Computed values

When a neutral P-on-Ag antisite in RbKAgP (Amm2) (32-atom cell) is calculated with DFT (PBEsol), the computed widest gap near the Fermi level is 0.659 eV and the computed gap between filled and empty levels is 0.659 eV. We ran hybrid DFT (HSE06) on neutral V_P (site 2 of 3) in orthorhombic Ga3P2As (C222) (calculated in a cell of 24 atoms) and found that its computed widest gap near the Fermi level is 0.319 eV and its computed gap between filled and empty levels is 0.000 eV. We ran r²SCAN+SOC on Mg_Zr in tetragonal Zr2Si (dizirconium silicide) (I4/mcm) (sublattice concentration 1/16) and found that its density of states within about 0.4 eV of the Fermi level is 0.608 states/eV per atom. When Cd_Ga in tetragonal Zr5Co2Ga (I4/mcm) (sublattice concentration 1/4) is calculated with r²SCAN+SOC, the density of states within about 0.4 eV of the Fermi level is 1.040 states/eV per atom. When the orthorhombic VPd5(0 1 0) surface (Cmmm) (22.8-Å-thick slab) is calculated with HISS, the work function is 4.9 eV. When neutral V_O in cubic CaCu3Sn4O12 (Im-3) (calculated in a cell of 40 atoms) is calculated with DFT (r2SCAN), the net spin moment of the cell is 6 μB and the largest spin moment on one atom is 0.674 μB. We ran DFT (r2SCAN) on tetragonal Ti6Ni3AgAl2 (I4mm) and found that its volume is 15 Å³ per atom. We ran DFT (PBEsol) on the hexagonal gadolinium oxysulfide(10-11) surface (11.8-Å-thick slab) and found that its mean distance to the nearest neighbour is 2.314 Å, its distance between the film's outermost nuclei is 10.62 Å and its shortest distance between two atoms is 2.100 Å.